1. rhombohedral ordered Rb0.8Na0.2H [R-3m]: r2SCAN hole effective mass m_h* harmonically averaged over directions 1.587 m_e